Computed values

wurtzite beryllium monoxide, Pt atom occupying a Be lattice site | r2SCAN with HSE06 band edges (remark: a further charge may be stable) | lower limit of the stable charge states: -4 e
alpha-arsenic(III) selenide, Re atom occupying an As lattice site, on the 4e site with 3 Se neighbours at a mean 2.43 Å | DD-RSH-CAM (remark: a lower state may be missing) | lower limit of the stable charge states: -1 e
hafnium zirconate (space group No. 2), Cd atom occupying a Zr lattice site, an ordered alloy | HSE06 (remark: a further charge may be stable) | lower limit of the stable charge states: -2 e
tetragonal PbTiO3 (space group P4mm), Ir on Ti's site | r2SCAN with HSE06 band edges (remark: a charge may not be stable; a lower state may be missing) | lower limit of the stable charge states: -3 e
ferroelectric lithium metaniobate, Pd atom occupying a Nb lattice site | r2SCAN with HSE06 band edges (remark: a charge may not be stable; a further charge may be stable; the carriers may be the host's own) | lower limit of the stable charge states: -5 e
monoclinic zirconium oxide, Re atom occupying a Zr lattice site | HSE06 | lower limit of the stable charge states: -3 e
Dy2O3 (space group Ia-3), Ru on Dy's site, on the 8a site with 6 O neighbours at a mean 2.28 Å | r2SCAN with HSE06 band edges (remark: a further charge may be stable) | lower limit of the stable charge states: -3 e
Al<sub>7</sub>BN<sub>8</sub> (space group No. 8), Ir atom occupying a B lattice site, an ordered alloy | HSE06 (remark: a charge may not be stable; the carriers may be the host's own) | lower limit of the stable charge states: -4 e